Calculated properties

1. Ca2Pd3Al4Ge in P-4m2, Sr substituting for Ca, 1 in 8: HSE06 density of states within about 0.4 eV of the Fermi level 0.385 states/eV per atom
2. Zr2TiVN4 (zirconium titanium vanadium nitride) in R3m, (11-20) face, 7.7 Å film: optPBE-vdW (remark: doubtful: it includes the strain energy of another functional's geometry) surface energy 2.50 J/m²
3. intermetallic Ta8Pt in I4/mmm, (100) face, 14.4 Å film: r2SCAN surface energy 3.35 J/m²
4. intermetallic WMoCr in P3m1, (11-20) face, 8.6 Å film: HSEsol+SOC calculated band gap 0.00 eV
5. Hf2Ni3Cu4 in C2/m, Zr substituting for Hf, 1 in 8: PBEsol substitution energy 0.05 eV
6. intermetallic Sr2Rh in Fm-3m, (110) face, 10.2 Å film: PBEsol calculated band gap 0.00 eV
7. Ba2Mg2Sb2O in P6_3/mmc, neutral O vacancy, 42-atom cell, from the pure elements: r2SCAN defect formation energy 5.89 eV
8. intermetallic IrAl3 in P6_3/mmc, Mo dopant on an Ir site, 12.5% Mo: r2SCAN density of states within about 0.4 eV of the Fermi level 0.151 states/eV per atom